Crystal, Case, Theory, Remark, Result
α-quartz SiO2(0001) with 9.7 geminal OH groups per nm², "etch step (*O)2Si(OH)2 + COF2(g) → (*O)2SiF(OH) + COF(OH)(g) (COF2 replacing OH), 1.44 nm² supercell", ωB97M-V//r2SCAN+rVV10, not checked against measurements, "adsorption energy before reaction (negative if bound) -0.33 eV; reaction energy (from the separated reactants to the separated products) -0.47 eV; reaction energy (from the separated reactants to the adsorbed products, before desorption) -1.20 eV; desorption energy of the gaseous product 0.73 eV"
otherwise Cl-covered Si(001)-2×1, "reaction BCl3(g) → BCl2* + Cl* (dissociative adsorption) at the two atoms of one dimer (bare Si and bare Si), 2.36 nm² cell", RPBE//r2SCAN+rVV10, not checked against measurements, adsorption energy before reaction (negative if bound) 0.20 eV; reaction energy (from the separated reactants to the product) -1.06 eV